First-principles data

Calculations on Ga₂AlTi₆N₃ (space group C2/m) with HISS+SOC yield a density of states within about 0.4 eV of the Fermi level of 0.295 states/eV per atom.